* aqueous-phase reaction of HF$_{2}$⁻ with SiH(SiH$_{3}$)$_{2}$-SiH$_{3}$ (Si cluster model) that breaks the Si-Si bond, no further explicit solvent waters, etchant at 1 M, direct pathway, no adduct: r2SCAN-D4/SMD//B3LYP-D4 (remark: this method missed its lab check; B3LYP-D4 and ωB97M-V disagree, so the saddle may be misplaced; a lower path may exist; with so few waters the barrier may be far off) largest free energy barrier at 25 °C measured from the reactants or any preceding minimum 87.1 kJ/mol, decadic logarithm of the Eyring–Polanyi rate per bond in s⁻¹ at 25 °C with etchant at 1 mol dm⁻³ -2.5
* tetragonal SrTiO$_{3}$, Ir incorporated on the Ti sublattice, charge +2, spin 3/2, about C1 symmetry, nucleus: Sr with 12 O at 2.66 to 2.83 Å, 3.37 Å from the atom with the most spin: DD-PBE0 on HSE06 geometries (remark: some of the distortion may be the host's own; the isotropic part lacks core polarization) isotropic ⁸⁷Sr hyperfine coupling constant -1.03 MHz, dipolar hyperfine coupling constant T of ⁸⁷Sr (A∥ = a$_{iso}$ + 2T) -0.18 MHz
* fluorinated monoclinic HfO2(-111), with 18.3 F per nm², N atom (bonded to 2 C and Hf, and to Hf of the surface) of intact adsorbed Hf(NEtMe)4, coverage 0.76 per nm²: PBEsol ΔSCF on r2SCAN+rVV10 geometries (remark: its lab check passed, but had no case like this; the surface is metastable, as it has a lower form; a bond of the surface opens) binding energy E$_{b}$ of the nitrogen 1s level with respect to the vacuum level of the surface without adsorbates (calibrated to one measured line) 405.15 eV
* a-InZnO (In:Zn = 5:1), O atom (bonded to 3 In and 1 Zn; 3.12 Å from the defect) at interstitial H (charge -1; as H on metal; nearest metals Zn at 1.8 Å, In at 2.0 Å, In at 3.3 Å, In at 3.3 Å and In at 3.4 Å): LAK on r2SCAN geometries (remark: such values missed their lab check; a learned potential made the glass; usually not the lowest form at this charge) C_Q (e²qQ/h) of ¹⁷O -1.79 MHz
* 2H-MoS$_{2}$ (P63/mmc) substitutionally doped with ruthenium to 7.7×10²⁰ cm⁻³ (4.17% of the molybdenum sites), bulk vdW solid, neutral dopant array, undoped-host lattice parameters from r2SCAN+rVV10, site point group mm2, SOC off: LAK on r2SCAN+rVV10 geometries (remark: not checked against measurements; another form is close in energy, and other methods may prefer it; one dopant per cell can't show mixed charge states) ratio of free-carrier concentration in the host bands to dopant concentration 0.00
* dimerized Si(100) (2×1) with a single F chemisorbed on every dimer atom, one impact of a neutral 50 eV Ar atom, normal-incidence trajectory, lateral offset 1.28 Å from F (1.5 Å above top) and 1.26 Å from Si (at top), T = 0 K: r²SCAN (remark: not checked against measurements; not converged with the k-mesh; one trajectory, not a mean) total-energy difference, final state (relaxed slab, departed species at rest) minus initial state (undisturbed slab, free projectile) 10.26 eV
* low quartz (SiO$_{2}$), Ge incorporated on the Si sublattice adjacent to Cu in an interstitial position, charge +2, spin 1/2, about C1 symmetry, nucleus: O with 1 Si at 1.68 Å, 1 Ge at 1.81 Å and 1 Cu at 1.88 Å, 1.88 Å from the atom with the most spin: HSE06 local p-channel spin population (PAW-sphere projection) 0.047 electrons
* thermal ALD of Mo on Mo(110) from Mo(N(CH3)2)4, then AlH3(N(CH3)3), doses: 10 Pa for 2 s then 100 Pa for 10 s, with 5 s purges: a mean-field microkinetic model on r2SCAN+rVV10//rev-vdW-DF2 (worse than guessing on published processes) (remark: this model missed its lab check; the model has no sink for the precursor's carbon, so any that stays limits growth; saturation is unsure, as dense layers rebuild the surface; the cycles deposit an excess of the co-reactant's metal, with solid C favoured; the co-reactant alone keeps depositing its own metal) net Mo deposition per ALD cycle at 400 °C 0.00 atoms/nm²
* HfZrO4 (space group Pc), Al on Hf's site next to Ga on Hf's site, polar orthorhombic phase, Hf and Zr in alternate (001) planes, charge -1, spin 1/2, about C1 symmetry, nucleus: Zr with 7 O at 2.05 to 2.34 Å, 3.5 Å from the atom with the most spin: r2SCAN on HSE06 geometries (remark: this charge is never the stable one) quadrupole interaction constant eQV_zz/h for zirconium-91 -25.2 MHz, local spin population from Voronoi analysis -0.001 electrons
* the reactant complex of the gas-phase protolysis RuF5 + CH3OH → Ru(CH3O)F4 + HF, quartet: ωB97X-D3(BJ) d(H–F) for the bond formed by the reaction 2.33 Å, bond order (Mayer) of the H–F bond formed on going from reactants to products 0.00
* extra C atom at an interstitial site near the SiO$_{2}$/Si$_{3}$N$_{4}$ interface, 1.3 Å into the amorphous SiO2 from interface 2, bonded to 1 N + 1 O + 1 Si at charge +2, bonded to 1 O + 2 Si at charge -2, Fermi level at the VBM of amorphous Si3N4, against graphite: HISS (remark: one site in one model; its depth differs with its charge; not checked against measurements) formation energy (q = +2) 2.11 eV, formation energy (q = +1) 2.92 eV
* the gas-phase protolysis WO2Cl2 + PH3 → WO2(PH2)Cl + HCl: transition-state theory with Eckart tunneling on ωB97M-V//ωB97X-D3(BJ) (remark: this method missed its lab check on rates) log10 P$_{rxn}$ (per collision, T = 100 °C, high-pressure limit) -21.4, log10 P$_{rxn}$ (per collision, T = 200 °C, high-pressure limit) -17.7, log10 P$_{rxn}$ (per collision, T = 300 °C, high-pressure limit) -15.3, log10 P$_{rxn}$ (per collision, T = 400 °C, high-pressure limit) -13.6